Task: estimate the HISS result for tetragonal HfTiSi (space group #129) (remark: without LO-TO splitting).
Answer: highest optical phonon frequency at Γ 386 cm-1

Task: estimate the r²SCAN result for tetragonal ScPb$_2$TaO$_6$ (space group #123) (pressurized to 16 GPa).
Answer: cell volume per atom 12.5 A^3/atom

Q: What does r²SCAN give for orthorhombic ordered Hg$_{0.2}$Zn$_{0.8}$S$_{0.6}$Se$_{0.4}$ (space group #44)?
A: The directionally averaged hole effective mass (harmonic mean) is 0.328 m0.

Task: estimate the r²SCAN result for orthorhombic Cu$_2$MnTiS$_4$ (space group #42).
Answer: electron effective mass m* 0.79 m0

Task: estimate the HSE result for tetragonal Ir$_4$Zn$_3$Sn (space group #139).
Answer: calculated band-gap energy 0.00 eV

Task: estimate the r²SCAN result for cubic RbKNaAuF$_6$ (space group #216).
Answer: density 4.763 g cm⁻³, average distance from each atom to its closest neighbor 2.309 Å and lattice parameter along the a axis 8.615 Å

Q: What does rVV10 give for triclinic C$_{12}$H$_{12}$N$_2$Te$_2$ (space group #2) (under uniaxial strain of +3% in the [001] direction, other dimensions fixed)?
A: The electron effective mass m* is 0.95 m0.

Q: What does r2SCAN+D3(BJ) give for monoclinic TaW$_2$S$_6$ (space group #8) (+0.8% [010] uniaxial strain)?
A: The cell volume per atom is 18.4 A^3/atom.